Calculations on the reaction N-H* + Ge(NMe2)4 → N-Ge(NMe2)3* + HNMe2 (first ligand exchange) on (0001) face of β-Si$_{3}$N$_{4}$ bearing 6.0 NH$_{2}$ and 6.0 NH per 100 Å² (1.50 nm² cell) with rev-vdW-DF2//r2SCAN+rVV10 (remark: not checked against measurements) yield an adsorption energy E$_{ads}$ of the reactant (negative = exothermic) of -0.66 eV, a reaction energy with reactants and products at infinite separation of -0.16 eV, a reaction energy from separated reactants to separated products at the most favorable site found of -0.33 eV, a net energy change for adsorption plus surface reaction, starting from separated reactants and excluding product desorption of -0.60 eV and a desorption energy of the gas-phase product of 0.44 eV.
Calculations on the etch step (*Ge)2(*GeH)Ge• + CHF3(g) → (*Ge)2(*GeH)GeF + CHF2(g) (the dangling bond taking F from CHF3) on (2×1) Ge(100) with one hydrogen atom chemisorbed on each atom of the surface dimers (1.28 nm² cell) with HSE06-D3(BJ)//r2SCAN+rVV10 (remark: not checked against measurements) yield an adsorption energy E$_{ads}$ before reaction (negative = exothermic) of -0.18 eV, a ΔE$_{rxn}$ with reactants and products at infinite separation of 0.70 eV, an energy of reaction from infinitely separated reactants to surface-bound products prior to desorption of 0.53 eV and a desorption energy of the gas-phase product of 0.18 eV.
Calculations on the reaction SiH2Br2(g) → SiH2Br* + Br* (dissociative adsorption) at neighbouring atoms of two dimers in one row (bare Si and bare Si) on otherwise H-covered Si(001)-2×1 (2.36 nm² cell) with ωB97M-V//r2SCAN+rVV10 (remark: not checked against measurements) yield an E$_{ads}$ before reaction (negative = bound) of -0.73 eV and a reaction energy from separated reactants to product of -3.00 eV.
With rev-vdW-DF2//r2SCAN+rVV10, we obtain for the ligand transfer F* + Zn(CH3)2 → CH3* + ZnF(CH3), which hands CH3 to a top Al atom (originally bonded to 4 F and 2 O) on amorphous-state AlOF (1.39 nm² cell) (remark: not checked against measurements; one site of one small amorphous model; the starting site has a lower form) an E$_{ads}$ before reaction (negative = bound) of -0.40 eV, a ΔE (separated reactants → separated products) of 1.16 eV, an energy change from the separated reactants to the products as adsorbed, desorption not included of -0.09 eV and a product desorption energy of 1.25 eV.
Calculations on the ligand transfer O* + PCl3 → O-PCl2* + Cl*, which hands Cl to a top Y atom (originally bonded to 5 O) on clean Y$_{2}$O$_{3}$(111) surface of the bixbyite phase (1.94 nm² cell) with RPBE//r2SCAN+rVV10 (remark: not checked against measurements) yield an E$_{ads}$ before reaction (negative = bound) of 0.09 eV.
With ωB97M-V//r2SCAN+rVV10, we obtain for the ligand transfer F* + SiHCl(CH3)2 → H* + SiFCl(CH3)2, which hands H to a top Hf atom (originally bonded to 6 F) on amorphous-state HfF$_{4}$ (1.39 nm² cell) (remark: not checked against measurements; one site of one small amorphous model) an E$_{ads}$ before reaction (negative = bound) of -0.88 eV, a ΔE (separated reactants → separated products) of 0.79 eV, an energy change from the separated reactants to the products as adsorbed, desorption not included of 0.03 eV and a product desorption energy of 0.76 eV.
With r2SCAN+rVV10, we obtain for the etch step (*C)3CH + CF3(g) → (*C)3C• + CHF3(g) (CF3• taking H) on diamond(111):H at one monolayer, one H bonded to each outermost C atom (0.88 nm² cell) (remark: not checked against measurements) an adsorption energy E$_{ads}$ before reaction (negative = exothermic) of -0.20 eV, a ΔE$_{rxn}$ with reactants and products at infinite separation of -0.25 eV, an energy of reaction from infinitely separated reactants to surface-bound products prior to desorption of -0.55 eV and a desorption energy of the gas-phase product of 0.30 eV.
With HSE06-D3(BJ)//r2SCAN+rVV10, we obtain for the ligand transfer O* + GeF4 → O-GeF3* + F*, which hands F to a top Si atom (originally bonded to 4 O) on amorphous SiO$_{2}$ with 1.4 free OH per nm² (1.45 nm² cell) (remark: not checked against measurements; one patch of a glass that a learned potential made; the site is in a strained three-membered ring; the surface is metastable, as it has a lower form) an E$_{ads}$ before reaction (negative = bound) of -0.50 eV and a reaction energy relative to the separated reactants of -2.08 eV.